Simulation summary

When the trigonal Zr6CO2 (10-10) surface (P-31m) (thickness t = 14.6 Å) is calculated with HSE06, the calculated band gap is 0.00 eV.

When the trigonal RuRhCoAl (11-20) surface (P3m1) (thickness t = 8.2 Å) is calculated with r²SCAN, the density of states within about 0.2 eV of the Fermi level is 0.732 states/eV per atom, the spin polarisation near the Fermi level is -25.34 % and the largest spin moment on one atom is 2.250 μB.

We ran PBEsol on VRhAs (Pnma) and found that its lattice constant a is 6.042 Å, its lattice constant b is 3.856 Å, its lattice constant c is 7.211 Å, its density is 9.044 g/cm³, its mean distance to the nearest neighbour is 2.413 Å and its shortest distance between two atoms is 2.370 Å.

We ran HSE06 on the (11-20) surface of Al4P3As (P3m1) (3.9 Å film) and found that its surface energy is 0.71 J/m2.

We ran HSE06+D3 on a sheet of HfSn3S5Se3 (Pm) (2 layers) (remark: doubtful) and found that its electron affinity is 5.48 eV.

When the tetragonal NiCu2Al (1 0 0) surface (I4/mmm) (thickness t = 5.3 Å) is calculated with vdW-DF2, the density of states within about 0.2 eV of the Fermi level is 0.427 states/eV per atom.

When the monoclinic Cu6Zn5Ge (0 0 1) surface (P2/m) (thickness t = 6.4 Å) is calculated with LDA (remark: doubtful), the density of states within about 0.2 eV of the Fermi level is 0.321 states/eV per atom.

When a neutral Hf vacancy in hexagonal Hf2Cr3Ir (P63/mmc) (36-site supercell) is calculated with HISS, the density of states within about 0.4 eV of the Fermi level is 0.553 states/eV per atom.

We ran PBEsol on Mg5In6Al (Immm) (remark: without LO-TO splitting) and found that its highest zone-center phonon frequency is 205 cm-1.

We ran PET-OMat-S (machine-learned potential) on orthorhombic CaRhZn2 (Cmcm) and found that its volume is 19.3 Å³/atom.

When rhombohedral Nb2Mo2O11 (R-3m) is calculated with rVV10, the volume is 15.8 Å³/atom.

When a neutral vanadium vacancy (next to 8 V) in tetragonal V8Rh (I4/mmm) (27-atom supercell, Rh-rich conditions) is calculated with r2SCAN+rVV10+SOC (remark: doubtful: it includes the strain energy of another functional's geometry), the formation energy is 2.87 eV.

When the (110) surface of FeCo2Pt (P4mm) (3.7 Å film) is calculated with PBEsol+SOC, the surface energy is 2.57 J/m2.

When a (110)-oriented slab of MgSc3Pd2 (≈12 Å thick, Mg → Li substitution at the outermost Mg sites) is calculated with HSE06, the work function is 3.42 eV.

When Cl substituting for Se (3-fold site) in LaCuSe2 (P21/c) (1 in 16) is calculated with r²SCAN, the substitution energy is 0.39 eV.

When orthorhombic Fe2CoNiPt2 (Amm2) is calculated with PBEsol+DMFT, the largest lasting moment of a d shell in the paramagnet is 2.688 μB and the largest instantaneous moment of a d shell is 2.861 μB.

We ran WC on a Zn-on-In substitution in rhombohedral AgInSe2 (R-3m) (1/7 substitution) (remark: doubtful: it includes the strain energy of another functional's geometry) and found that its substitution energy is 0.60 eV.

We ran PBEsol on the (100) surface of Ni4Zn3Ge (I4/mmm) (7.7 Å film) and found that its surface energy is 1.62 J/m2.

When a H-on-F substitution in monoclinic SrPO3F (P21/c) (1/4 substitution) is calculated with TASK, the calculated widest gap near the Fermi level is 8.527 eV and the calculated gap between filled and empty levels is 8.527 eV.

When a neutral Ga vacancy (site 1 of 6) in rhombohedral InGa6P5As2 (R3m) (42-site supercell) is calculated with HSE06 (remark: doubtful: the moment doesn't fit the electron count, so bands are partly filled on this k-mesh), the calculated widest gap near the Fermi level is 0.453 eV, the calculated gap between filled and empty levels is 0.000 eV, the net spin moment of the cell is 2.5 μB and the largest spin moment on one atom is 0.378 μB.

When the monoclinic LaAl3O6 (0 0 1) surface (C2/c) (thickness t = 5.4 Å) is calculated with r²SCAN, the ionization energy is 5.73 eV.

When Hf2PdNiSi2 (R3m) is calculated with HSE06, the volume is 17.1 Å³/atom.

When the trigonal ScInN2 (11-20) surface (P3m1) (thickness t = 7.1 Å) is calculated with PBEsol, the calculated band gap is 1.03 eV.

We ran EAM (force field) on monoclinic Ti9Ta2Pd16 (Cm) (dopants on nearby sites) and found that its interaction energy of the pair (negative for attraction) is -0.153 eV.